Calculated properties

Q: What does r²SCAN give for the (100) face of spinel Hf₃N₄?
A: The ionization energy is 4.70 eV.

Task: estimate the r²SCAN result for the (100) face of LaO₆SrTaZn (P2₁).
Answer: ionization energy 6.02 eV

Task: estimate the r²SCAN result for the (112) face of In₈MoP₁₆Sn₃Zn₄ (P4̄m2).
Answer: ionization energy 5.10 eV

Task: estimate the r²SCAN result for the (100) face of GePtSe (P2₁3).
Answer: ionization energy 5.42 eV

Q: What does r²SCAN give for the (110) face of barium zinc aluminum silicide (Ba₄Zn₃Al₄Si₁₆) (P4̄3n)?
A: The ionization energy is 3.68 eV.

Task: estimate the r²SCAN result for the (0001) face of rhombohedral FOY (R3̄m).
Answer: ionization energy 6.73 eV

Q: What does r²SCAN give for the (0001) surface of T2-MgAl2C2 (P-3m1)?
A: The ionization energy is 4.01 eV.

Task: estimate the r²SCAN result for the (120) face of IrMgO₈SbSnZn (P2₁2₁2₁).
Answer: ionization energy 5.43 eV

Task: estimate the r²SCAN result for the (110) surface of BaSrCaH2S2 (I4mm).
Answer: ionization energy 4.76 eV

Task: estimate the r2SCAN+rVV10 result for the (101) surface of Mg4CdS5 (C2/m).
Answer: ionization energy 5.54 eV

Q: What does r2SCAN+rVV10 give for the (102) face of cesium tin bromide (CsSn₂Br₅) (I4/mcm)?
A: The ionization energy is 6.17 eV.

Task: estimate the r²SCAN result for the (110) surface of Rb2Zn3O4 (C2/c).
Answer: ionization energy 2.84 eV

Task: estimate the r2SCAN+rVV10 result for the (110) surface of SiSe2 (I-42d).
Answer: ionization energy 6.44 eV

Task: estimate the r²SCAN result for the (001) face of potassium hafnium niobium nitride (KHf₄Nb₂N₉) (C2/m).
Answer: ionization energy 3.40 eV

Task: estimate the r²SCAN result for the (011̄2) face of magnesium oxide (MgO) (R3̄m).
Answer: ionization energy 4.79 eV
Experiment gives MgO (Fm-3m) an ionisation energy of 6.7 eV (MIES).

Q: What does r2SCAN+rVV10 give for the (010) face of Cd₂GeN₄Sn (Pmn2₁)?
A: The ionization energy is 4.89 eV.

Q: What does r²SCAN give for the (101̄0) face of beryllium tungsten oxide (BeWO₄) (P6₃mc)?
A: The ionization energy is 8.26 eV.

Q: What does r²SCAN give for the (0001) face of CaClMgP (P3̄m1)?
A: The ionization energy is 5.81 eV.

Task: estimate the r²SCAN result for the (101) surface of anatase-type ZrO2 (I41/amd).
Answer: ionization energy 7.45 eV

Task: estimate the r²SCAN result for the (112̄0) face of beryllium oxide (BeO) (R3m).
Answer: ionization energy 7.60 eV

Task: estimate the r²SCAN result for the (112̄0) face of praseodymium tungsten nitride (PrWN₃) (R3c) (remark: 4f levels left out).
Answer: ionization energy 5.48 eV

Task: estimate the r2SCAN+rVV10 result for the (001) face of orthorhombic PdS₂.
Answer: ionization energy 5.07 eV

Task: estimate the r2SCAN+rVV10 result for the (010) face of CaH₂O₇Ta₂ (Amm2).
Answer: ionization energy 6.38 eV

Task: estimate the r²SCAN result for the (112) face of monoclinic double perovskite NbO₆Sr₂Y.
Answer: ionization energy 5.80 eV

Task: estimate the r²SCAN result for the (011) face of copper phosphide (CuP₁₅) (P2₁/c).
Answer: ionization energy 5.45 eV

Task: estimate the r²SCAN result for the (010) face of GdHfLa₂NO₅ (Cmc2₁).
Answer: ionization energy 4.24 eV

Q: What does r2SCAN+rVV10 give for the (110) face of tetragonal AgGaS₂?
A: The ionization energy is 6.27 eV.

Task: estimate the r²SCAN result for the (100) face of calcium cadmium oxide (Ca₃CdO₄) (I4/mmm).
Answer: ionization energy 4.22 eV

Q: What does r2SCAN+rVV10 give for the (001) surface of monoclinic BaCO3 (P21/m)?
A: The ionization energy is 5.39 eV.

Q: What does r2SCAN+rVV10 give for the (001) face of gallium chromium sulfide (Ga₂CrS₄) (C2/m)?
A: The ionization energy is 4.00 eV.

Q: What does r2SCAN+rVV10 give for the (110) face of CdGeN₂ (I4̄2d)?
A: The ionization energy is 5.82 eV.

Q: What does r2SCAN+U+rVV10 give for the (100) face of O₅SbV (P2₁/c)?
A: The ionization energy is 9.13 eV.